DFT results

Zr2GaSe3S (C2/m, monoclinic) was studied in GGA-PBEsol, where its density ρ equals 5.076 g/cc, its average nearest-neighbor distance ⟨d_NN⟩ equals 2.677 Å, its lattice constant a equals 12.65 Å, its unit-cell parameter b equals 7.297 Å, its c-axis lattice parameter equals 7.389 Å and its β angle of the conventional unit cell equals 90.00 deg.

Within HSE, Ir4Sb4Te3S (R3, rhombohedral) is found to have a density ρ of 10.96 g/cc, an average nearest-neighbor distance ⟨d_NN⟩ of 2.602 Å, a lattice constant a of 8.907 Å, a c-axis lattice parameter of 11.05 Å, an average distance d_avg from Te to the 4 nearest atoms of 2.666 Å and an average distance d_avg from S to the 4 nearest atoms of 2.586 Å.